Relaxed structures from a DFT study of In on Ga's site at the P core of the 30° Shockley partial in GaP (F-43m)

They can include metastable forms and reference structures, such as a clean host or a free molecule. Learned potentials proposed many of the starting structures, and made any amorphous part.

The defect in the dipole's cell (Ga287InP288, charge -2), relaxed in r2SCAN:
576
Lattice="20.6184 -18.908 0.9328 19.5518 18.908 -0.8187 0 0 15.4207" pbc="T T T"
P 12.017 9.045 -0.347
Ga 27.629 9.865 -0.271
P 16.533 5.891 -0.178
Ga 25.444 6.688 -0.195
P 18.744 9.035 -0.156
P 25.419 9.046 -0.197
Ga 14.261 9.822 -0.225
P 14.287 12.19 -0.198
P 21.075 2.745 -0.069
Ga 23.289 3.537 -0.092
P 23.228 5.896 -0.144
Ga 18.763 6.674 -0.144
Ga 20.973 9.822 -0.149
P 20.982 12.182 -0.114
Ga 16.53 12.969 -0.124
Ga 23.209 12.975 -0.139
P 23.247 15.332 -0.067
P 16.591 15.329 -0.039
Ga 18.835 16.13 -0.012
P 12.295 -0.433 0.105
Ga 14.492 0.38 0.053
Ga 25.827 -2.744 0.228
Ga 12.43 -2.777 0.261
P 30.425 -3.446 0.386
Ga 10.271 -5.879 0.46
Ga 30.408 -5.833 0.477
P 10.223 -3.526 0.467
P 8.067 -6.701 0.579
Ga 5.924 -2.783 0.693
Ga 32.693 -2.701 0.827
P 6.08 -0.424 0.82
Ga 3.889 0.395 0.91
P 39.623 -0.41 1.071
Ga 37.429 0.395 1.125
P 4.048 2.764 1.139
P 32.864 -0.355 1.231
Ga 6.303 3.541 1.197
P 6.387 5.911 1.312
Ga 33.163 3.604 1.442
P 11.014 2.643 1.521
P 33.202 5.952 1.476
Ga 8.638 6.689 1.476
P 30.951 2.889 1.609
Ga 28.76 6.743 1.61
P 28.744 9.086 1.631
Ga 10.896 9.865 1.553
Ga 13.209 3.504 1.716
P 13.156 5.88 1.657
P 26.562 5.908 1.723
Ga 15.393 6.669 1.735
P 15.387 9.037 1.716
Ga 24.306 9.824 1.741
P 17.726 2.745 1.834
P 24.408 2.75 1.838
Ga 19.946 3.529 1.847
Ga 26.615 3.546 1.776
P 19.886 5.889 1.791
Ga 22.109 6.676 1.783
P 22.084 9.034 1.776
Ga 17.623 9.819 1.768
P 17.641 12.183 1.805
P 24.304 12.178 1.777
Ga 19.875 12.973 1.823
P 28.886 -0.39 1.881
Ga 24.535 0.391 1.934
P 19.928 15.334 1.904
Ga 22.163 16.136 1.885
P 15.64 -0.403 1.992
P 22.326 -0.403 1.968
Ga 11.118 0.314 2.015
Ga 17.846 0.386 1.965
P 18.005 -16.144 2.123
Ga 20.231 -15.348 2.091
P 20.235 -3.545 2.102
Ga 15.756 -2.759 2.116
Ga 22.457 -2.761 2.106
P 20.297 -12.985 2.165
Ga 15.865 -12.182 2.221
Ga 22.531 -12.2 2.175
P 15.871 -9.827 2.242
P 22.552 -9.836 2.202
Ga 24.789 -9.055 2.244
Ga 18.09 -9.045 2.201
P 18.07 -6.687 2.182
P 24.78 -6.69 2.217
Ga 13.605 -5.906 2.249
Ga 20.291 -5.904 2.169
P 13.552 -3.555 2.193
P 26.973 -3.533 2.196
Ga 29.204 -2.708 2.237
Ga 30.937 0.631 2.24
Ga 27.014 -5.895 2.286
P 29.275 -9.84 2.377
Ga 11.413 -9.041 2.35
P 11.39 -6.69 2.364
P 31.534 -6.661 2.44
Ga 6.969 -5.931 2.534
Ga 9.173 -2.744 2.481
P 6.98 -3.591 2.604
Ga 33.787 -5.909 2.651
P 33.838 -3.547 2.736
Ga 36.105 -2.778 2.829
P 2.764 -0.401 2.838
Ga 7.16 0.347 2.793
Ga 0.558 0.397 2.902
P 36.33 -0.42 3.033
P 9.25 -0.515 3.089
Ga 34.14 0.361 3.129
P 7.308 2.693 3.146
P 34.246 2.751 3.326
Ga 32.096 6.733 3.417
In 9.729 3.402 3.513
Ga 29.886 3.702 3.547
P 9.766 5.955 3.452
P 29.858 6.024 3.538
P 12.026 9.063 3.51
Ga 12.02 6.685 3.556
Ga 14.265 9.837 3.631
Ga 27.634 9.839 3.583
P 14.359 2.724 3.696
P 27.727 2.761 3.696
Ga 16.582 3.524 3.742
P 16.529 5.887 3.678
P 23.23 5.892 3.708
Ga 18.759 6.67 3.711
Ga 25.447 6.686 3.657
P 18.741 9.031 3.699
P 25.418 9.04 3.657
Ga 20.97 9.819 3.707
P 14.284 12.203 3.66
P 20.978 12.179 3.742
Ga 16.527 12.975 3.734
Ga 23.203 12.971 3.719
Ga 27.801 0.378 3.824
P 21.077 2.743 3.782
Ga 23.288 3.533 3.76
P 16.579 15.335 3.825
P 23.239 15.329 3.797
Ga 18.822 16.133 3.844
P 18.998 -0.402 3.893
P 25.607 -0.403 3.9
Ga 14.531 0.363 3.928
Ga 21.204 0.385 3.882
P 21.329 -16.141 4.011
Ga 23.573 -15.352 4.02
P 16.897 -3.549 4.041
Ga 19.107 -2.759 4.016
P 12.338 -0.426 3.996
Ga 16.901 -15.351 4.066
P 16.963 -12.986 4.132
P 23.643 -12.986 4.104
Ga 19.186 -12.198 4.1
P 19.202 -9.836 4.125
Ga 21.43 -9.051 4.125
P 21.414 -6.691 4.104
Ga 16.95 -5.905 4.108
Ga 23.645 -5.91 4.13
P 23.59 -3.55 4.056
Ga 12.447 -2.777 4.137
Ga 25.817 -2.753 4.09
Ga 25.889 -12.206 4.167
P 25.916 -9.834 4.187
Ga 14.757 -9.047 4.177
P 14.736 -6.696 4.161
P 28.17 -6.662 4.241
P 30.439 -3.443 4.238
P 12.541 -9.832 4.251
Ga 28.159 -9.042 4.289
Ga 10.3 -5.954 4.34
Ga 30.412 -5.832 4.331
P 8.075 -6.726 4.437
P 10.268 -3.621 4.367
Ga 5.911 -2.781 4.565
Ga 32.728 -2.733 4.669
P 6.032 -0.418 4.729
Ga 31.003 0.627 4.721
Ga 3.852 0.394 4.806
P 39.59 -0.405 4.926
Ga 37.386 0.395 4.999
P 4.034 2.762 5.031
P 33.05 -0.412 5.074
Ga 6.29 3.535 5.094
P 6.384 5.905 5.176
Ga 33.183 3.609 5.272
P 33.208 5.955 5.324
P 30.985 2.872 5.424
Ga 8.633 6.687 5.357
Ga 10.893 9.864 5.412
P 13.15 5.863 5.511
Ga 28.755 6.738 5.493
P 28.746 9.077 5.499
P 11.014 2.607 5.599
Ga 13.223 3.483 5.609
Ga 26.606 3.546 5.612
P 19.889 5.889 5.644
P 26.556 5.906 5.579
Ga 15.388 6.661 5.589
Ga 22.111 6.672 5.636
P 15.383 9.03 5.569
P 22.081 9.029 5.63
Ga 17.619 9.813 5.624
Ga 24.303 9.813 5.596
P 24.295 12.165 5.632
P 29.061 -0.339 5.727
P 17.737 2.745 5.686
P 24.4 2.748 5.693
Ga 19.954 3.53 5.699
P 17.637 12.175 5.658
Ga 19.869 12.967 5.678
Ga 22.142 16.132 5.741
P 15.714 -0.414 5.835
P 22.306 -0.406 5.833
Ga 17.9 0.388 5.815
Ga 24.505 0.389 5.812
P 19.914 15.327 5.757
Ga 20.222 -15.347 5.95
P 17.993 -16.143 5.981
P 20.292 -12.984 6.021
Ga 22.527 -12.197 6.032
P 18.069 -6.688 6.038
Ga 20.29 -5.905 6.024
P 13.594 -3.582 6.039
P 20.233 -3.547 5.958
P 26.993 -3.515 6.049
Ga 15.789 -2.771 5.97
Ga 22.453 -2.763 5.963
Ga 11.182 0.273 5.964
Ga 15.87 -12.181 6.072
P 15.872 -9.828 6.096
P 22.552 -9.832 6.057
Ga 18.091 -9.045 6.056
Ga 24.79 -9.05 6.104
P 24.785 -6.683 6.074
Ga 13.628 -5.934 6.101
Ga 27.023 -5.882 6.142
Ga 29.232 -2.676 6.086
Ga 11.433 -9.103 6.204
P 11.434 -6.774 6.212
P 29.272 -9.842 6.254
P 31.53 -6.662 6.299
Ga 6.961 -5.965 6.384
Ga 9.182 -2.908 6.359
Ga 33.781 -5.908 6.517
P 6.958 -3.625 6.465
P 33.824 -3.544 6.614
Ga 36.085 -2.766 6.694
P 2.707 -0.407 6.698
Ga 7.074 0.377 6.709
Ga 0.525 0.401 6.752
P 36.259 -0.401 6.919
P 9.163 -0.621 7.047
Ga 34.052 0.423 7.045
P 7.46 2.72 7.014
P 34.229 2.789 7.193
P 9.765 5.831 7.308
Ga 32.097 6.707 7.279
Ga 9.767 3.432 7.374
Ga 29.891 3.592 7.383
P 29.875 5.946 7.387
Ga 12.007 6.653 7.41
P 12.013 9.038 7.363
Ga 27.627 9.835 7.439
P 27.707 2.773 7.542
P 16.536 5.891 7.532
Ga 25.443 6.677 7.515
P 25.415 9.031 7.513
Ga 14.257 9.818 7.485
P 14.282 12.186 7.512
Ga 27.875 0.421 7.619
P 14.399 2.729 7.563
P 21.078 2.743 7.64
Ga 16.612 3.531 7.602
Ga 23.29 3.534 7.617
P 23.226 5.891 7.565
Ga 18.765 6.674 7.565
P 18.742 9.033 7.555
Ga 20.97 9.818 7.562
P 20.973 12.176 7.598
Ga 16.524 12.966 7.586
Ga 23.198 12.965 7.573
P 23.219 15.321 7.648
P 25.662 -0.391 7.729
Ga 14.627 0.375 7.749
P 16.579 15.327 7.671
Ga 18.818 16.129 7.699
P 12.476 -0.471 7.815
P 19.001 -0.403 7.766
Ga 21.2 0.385 7.751
P 21.315 -16.139 7.872
Ga 16.898 -15.344 7.928
Ga 23.554 -15.343 7.891
P 16.906 -3.554 7.906
P 23.595 -3.543 7.91
Ga 19.114 -2.761 7.877
Ga 25.824 -2.745 7.938
P 16.959 -12.981 7.99
P 23.637 -12.98 7.962
Ga 19.183 -12.195 7.957
Ga 25.888 -12.212 8.032
P 19.201 -9.833 7.982
P 25.914 -9.838 8.047
Ga 14.757 -9.059 8.037
Ga 21.429 -9.048 7.981
P 14.742 -6.707 8.026
P 21.416 -6.687 7.96
Ga 16.954 -5.911 7.968
Ga 23.647 -5.904 7.986
Ga 12.502 -2.828 7.981
P 12.544 -9.858 8.122
P 28.165 -6.659 8.101
P 30.424 -3.445 8.098
Ga 28.154 -9.037 8.153
Ga 10.328 -6.065 8.162
Ga 30.407 -5.833 8.19
P 10.351 -3.758 8.168
P 8.075 -6.736 8.29
Ga 5.881 -2.782 8.414
Ga 32.693 -2.7 8.538
P 5.922 -0.413 8.588
Ga 3.768 0.41 8.659
P 39.593 -0.411 8.779
Ga 37.407 0.397 8.833
P 32.867 -0.354 8.941
P 4.057 2.766 8.874
Ga 6.344 3.51 8.948
P 6.387 5.886 9.035
Ga 33.162 3.603 9.157
P 33.201 5.951 9.198
Ga 8.642 6.65 9.204
P 9.218 -0.625 9.34
P 10.993 2.677 9.348
P 30.95 2.888 9.321
Ga 28.76 6.73 9.322
P 28.748 9.071 9.344
Ga 10.892 9.855 9.265
Ga 13.218 3.514 9.441
P 13.163 5.883 9.363
P 26.56 5.902 9.435
Ga 15.399 6.671 9.444
P 15.385 9.036 9.425
Ga 24.307 9.82 9.45
P 17.743 2.745 9.549
P 24.408 2.749 9.549
Ga 26.615 3.542 9.487
P 19.89 5.891 9.5
Ga 22.112 6.676 9.494
P 22.084 9.033 9.485
Ga 17.621 9.818 9.48
P 17.635 12.18 9.515
P 24.303 12.173 9.482
Ga 19.867 12.968 9.535
P 28.886 -0.389 9.593
Ga 24.535 0.391 9.649
Ga 19.958 3.532 9.558
P 19.909 15.327 9.615
Ga 22.136 16.131 9.598
P 15.7 -0.41 9.709
P 22.326 -0.403 9.687
Ga 11.321 0.339 9.677
Ga 17.89 0.388 9.684
P 17.993 -16.143 9.837
Ga 20.216 -15.343 9.809
P 20.237 -3.545 9.819
Ga 15.793 -2.768 9.83
Ga 22.458 -2.76 9.819
P 20.29 -12.981 9.878
Ga 15.864 -12.184 9.935
Ga 22.524 -12.195 9.891
P 22.547 -9.832 9.914
Ga 18.089 -9.045 9.915
P 18.07 -6.688 9.9
P 24.777 -6.689 9.931
Ga 20.291 -5.903 9.882
P 13.601 -3.585 9.912
P 26.971 -3.531 9.909
Ga 29.203 -2.707 9.949
P 15.87 -9.83 9.959
Ga 24.785 -9.054 9.961
Ga 13.628 -5.937 9.963
Ga 27.011 -5.892 10.001
Ga 9.217 -2.904 10.038
Ga 30.939 0.63 9.953
P 29.277 -9.868 10.098
Ga 11.433 -9.102 10.072
P 11.432 -6.77 10.086
P 31.531 -6.669 10.151
Ga 6.97 -5.944 10.235
P 6.982 -3.598 10.295
Ga 33.783 -5.914 10.363
P 33.834 -3.55 10.448
Ga 36.099 -2.78 10.542
Ga 7.235 0.33 10.457
P 2.676 -0.408 10.562
Ga 0.498 0.403 10.621
P 36.325 -0.422 10.75
Ga 34.137 0.36 10.845
P 7.513 2.683 10.866
P 34.241 2.75 11.042
Ga 32.096 6.734 11.146
Ga 9.795 3.429 11.2
P 9.775 5.83 11.16
P 12.015 9.042 11.218
Ga 29.886 3.702 11.261
P 29.858 6.025 11.254
Ga 12.012 6.658 11.265
Ga 14.257 9.825 11.341
Ga 27.636 9.841 11.289
P 14.372 2.739 11.405
P 27.727 2.762 11.409
P 16.535 5.892 11.388
P 23.232 5.893 11.42
Ga 18.765 6.673 11.421
Ga 25.448 6.687 11.368
P 18.744 9.034 11.409
P 25.42 9.041 11.367
Ga 20.972 9.821 11.417
P 14.278 12.194 11.37
P 20.98 12.18 11.45
Ga 16.522 12.97 11.447
Ga 23.206 12.974 11.424
Ga 27.802 0.379 11.537
P 21.081 2.744 11.496
Ga 16.595 3.53 11.452
Ga 23.292 3.534 11.472
P 16.575 15.331 11.537
P 23.244 15.331 11.491
P 18.997 -0.402 11.628
P 25.607 -0.4 11.614
Ga 14.543 0.38 11.598
Ga 21.203 0.386 11.605
Ga 18.817 16.13 11.56
P 21.322 -16.138 11.723
Ga 23.57 -15.345 11.739
Ga 19.11 -2.759 11.736
P 12.358 -0.427 11.66
Ga 16.894 -15.35 11.781
P 16.96 -12.986 11.847
P 23.639 -12.981 11.816
Ga 19.182 -12.196 11.814
P 19.2 -9.834 11.84
Ga 21.427 -9.049 11.839
P 21.413 -6.688 11.819
Ga 16.951 -5.904 11.828
Ga 23.643 -5.907 11.842
P 16.9 -3.547 11.77
P 23.589 -3.547 11.77
Ga 12.46 -2.785 11.816
Ga 25.816 -2.75 11.802
Ga 25.89 -12.216 11.885
P 25.916 -9.841 11.898
Ga 14.758 -9.048 11.898
P 14.738 -6.698 11.89
P 30.438 -3.446 11.948
P 12.542 -9.831 11.996
Ga 28.16 -9.051 12
P 28.17 -6.668 11.95
Ga 10.305 -5.956 11.998
Ga 30.411 -5.836 12.042
P 10.283 -3.62 11.989
P 8.079 -6.723 12.138
Ga 5.914 -2.76 12.26
Ga 32.727 -2.735 12.381
P 6.027 -0.398 12.383
Ga 31.005 0.627 12.434
Ga 3.845 0.394 12.463
P 39.577 -0.409 12.657
Ga 37.378 0.394 12.721
P 4.072 2.757 12.716
P 33.05 -0.415 12.789
Ga 6.359 3.493 12.787
P 6.395 5.877 12.878
Ga 33.182 3.61 12.99
P 33.209 5.956 13.047
P 30.985 2.872 13.138
Ga 8.646 6.651 13.053
Ga 10.893 9.856 13.12
P 10.982 2.685 13.18
P 13.162 5.886 13.22
Ga 28.756 6.752 13.205
P 28.743 9.094 13.212
P 9.083 -0.551 13.258
Ga 13.202 3.516 13.295
Ga 26.608 3.552 13.324
P 26.558 5.913 13.291
Ga 15.398 6.672 13.3
Ga 22.111 6.675 13.347
P 15.388 9.037 13.279
P 22.085 9.033 13.34
Ga 17.624 9.819 13.334
Ga 24.306 9.822 13.305
P 24.302 12.175 13.336
P 29.062 -0.339 13.438
P 17.736 2.745 13.397
P 24.402 2.752 13.406
Ga 19.954 3.529 13.411
P 19.889 5.889 13.356
P 17.643 12.18 13.368
Ga 19.876 12.971 13.387
Ga 22.163 16.134 13.445
Ga 17.852 0.387 13.534
Ga 24.505 0.392 13.526
P 19.929 15.331 13.465
P 15.643 -0.401 13.561
P 22.306 -0.405 13.552
Ga 11.169 0.33 13.56
P 17.989 -16.144 13.692
Ga 20.216 -15.346 13.659
P 20.291 -12.983 13.732
Ga 22.525 -12.195 13.744
Ga 20.289 -5.903 13.739
P 20.232 -3.546 13.676
Ga 15.763 -2.758 13.684
Ga 22.452 -2.761 13.678
Ga 15.869 -12.178 13.789
P 15.871 -9.825 13.816
P 22.551 -9.83 13.767
Ga 18.09 -9.043 13.772
Ga 24.789 -9.048 13.811
P 18.068 -6.686 13.756
P 24.786 -6.682 13.782
Ga 13.608 -5.909 13.815
Ga 27.023 -5.881 13.849
P 13.561 -3.558 13.757
P 26.994 -3.515 13.758
Ga 29.232 -2.676 13.796
Ga 11.414 -9.04 13.93
P 11.393 -6.69 13.942
Ga 9.169 -2.757 13.921
P 29.279 -9.868 13.95
P 31.53 -6.667 14.008
Ga 6.967 -5.938 14.084
P 6.98 -3.601 14.147
Ga 33.781 -5.911 14.227
P 33.824 -3.547 14.326
Ga 7.261 0.36 14.343
Ga 36.087 -2.768 14.407
P 2.752 -0.405 14.397
Ga 0.558 0.397 14.462
P 36.26 -0.404 14.641
P 7.485 2.715 14.737
Ga 34.053 0.42 14.761
P 34.232 2.784 14.904
Ga 9.773 3.448 15.018
P 9.772 5.845 15.017
Ga 32.09 6.731 14.99
Ga 29.891 3.598 15.094
P 29.874 5.955 15.097
Ga 12.011 6.661 15.122
Ga 27.877 0.424 15.329
P 14.377 2.739 15.25
P 27.709 2.777 15.253
Ga 16.596 3.528 15.302
P 25.666 -0.39 15.439
P 18.976 -0.401 15.475
Ga 21.183 0.386 15.461
P 21.327 -16.141 15.568
Ga 16.9 -15.346 15.64
Ga 23.567 -15.349 15.572
P 16.885 -3.545 15.618
P 23.598 -3.543 15.62
Ga 19.098 -2.759 15.588
P 16.963 -12.983 15.702
P 23.643 -12.984 15.665
Ga 19.186 -12.196 15.669
Ga 25.893 -12.211 15.725
P 19.205 -9.834 15.693
P 25.917 -9.837 15.746
Ga 14.75 -9.043 15.749
Ga 21.432 -9.049 15.693
P 14.725 -6.689 15.738
P 21.418 -6.688 15.671
Ga 16.941 -5.902 15.679
Ga 23.649 -5.904 15.695
P 12.531 -9.825 15.834
Ga 28.157 -9.039 15.846
P 28.167 -6.661 15.802
